| Formula | Case | Theory | Remark | Energy relative to 0.875 perovskite BaTiO3 + 0.125 rutile TiO2 [meV per formula unit] |
|---|---|---|---|---|
| perovskite-phase BaTiO₃ with Ba and O vacancies (1 and 1, respectively, per 8 formula units) | lowest arrangement found, stress-free | LDA | not checked against measurements | 370.6 |